## hexagonal MoCu3 [P63/mmc, no. 194], in the MoIr3 lattice
r²SCAN results
avg. NN distance rNN: 2.707 angstrom
average nearest-neighbor distance at the 12-coordinate Cu site: 2.730 angstrom